Crystal	Case	Theory	Remark	Result
a-SiOCN (11 at.% H, Si40O40N18C10H14 supercell)	one Cl2 molecule, migration bottleneck in a single cell, within a ring of 8 Si, 1 C, 2 N and 5 O, nearest atom of the unperturbed glass 2.14 Å from the center, Cl–H the shortest contact at 2.41 Å	transition-state theory on r²SCAN+rVV10	not checked against measurements; the glass is a bond-switching model; may hold only below about 10^4 Pa; for the intact gas, which may also react with the glass; uncertain by an order of magnitude or more; a real film may be far more permeable	base-10 logarithm of the gas permeability of that cell in mol/(m·s·Pa) at 25 °C in the dilute limit -26.1
densified vitreous SiO2	one HF molecule	transition-state theory on r²SCAN on r²SCAN+rVV10 geometries	not checked against measurements; the glass is a bond-switching model; uncertain by an order of magnitude or more; a real film may be far more permeable; in some cells a lower path may be missing	log10 P (P in mol m⁻¹ s⁻¹ Pa⁻¹, dilute gas, 200 °C, median of 5 cells) -23.7; log10 P (P in mol m⁻¹ s⁻¹ Pa⁻¹, dilute gas, 400 °C, median of 5 cells) -21.2; log10 P (P in mol m⁻¹ s⁻¹ Pa⁻¹, dilute gas, 900 °C, median of 5 cells) -18.6
a-SiBCN (8 at.% H, Si28B24N54C8H10 supercell)	one HF molecule	transition-state theory on rev-vdW-DF2 on r²SCAN+rVV10 geometries	not checked against measurements; the glass is a bond-switching model; may hold only below about 10^-2 Pa; for the intact gas, which may also react with the glass; may be too low, as a cell with no path isn't counted; uncertain by an order of magnitude or more; a real film may be far more permeable; in some cells the gas reacts beyond the saddle	log10 P (P in mol m⁻¹ s⁻¹ Pa⁻¹, dilute gas, 25 °C, median of 3 cells) -14.0
hydrogen-free a-SiOC containing 9 at.% carbon (Si42C10O64 cell)	one HCl molecule	transition-state theory on r²SCAN on r²SCAN+rVV10 geometries	not checked against measurements; the glass is a bond-switching model; may hold only below about 10^4 Pa; for the intact gas, which may also react with the glass; uncertain by an order of magnitude or more; a real film may be far more permeable; in some cells the top is approximate, as no saddle converged	log10 P (P in mol m⁻¹ s⁻¹ Pa⁻¹, dilute gas, 25 °C, median of 5 cells) -32.3